DFT results

| compound | system | theory | remark | isotropic ²⁷Al hyperfine coupling a [MHz] | axial ²⁷Al hyperfine coupling b (A∥ = a + 2b) [MHz] |
|---|---|---|---|---|---|
| w-aluminum nitride | technetium replacing aluminum, charge -1, spin 5/2, about C3v symmetry, nucleus: Al with 4 N at 1.84 to 1.90 Å, 3.15 Å from the atom with the most spin, mean of 3 alike | r2SCAN on HSE06 geometries | the isotropic part lacks core polarization | 3.96 | 0.54 |
| alpha-aluminum oxide | cobalt interstitial, charge +1, spin 1, about S6 symmetry, nucleus: Al with 6 O at 1.83 to 2.03 Å, 2.81 Å from the atom with the most spin, mean of 6 alike | DD-PBE0 on HSE06 geometries | the isotropic part lacks core polarization | -0.69 | 0.86 |